Calculated properties

| Compound | Case | Functional | Remark | Co 2p3/2 relative binding energy (substrate line set to zero) [eV] |
|---|---|---|---|---|
| adsorbate-free Co (0001) facet | surface Co atom (bonded to 9 Co, and to O of the adsorbate; 0.2 Å above the adsorbate-free surface's top heavy atom) beside intact adsorbed MeSO3H, adsorbate coverage of 1.19 per nm² | RPBE ΔSCF on r2SCAN+rVV10 geometries | its lab check passed, but had no case like this; at best metastable, as a reacted form is lower; about the mean of a spin-split line | -0.17 |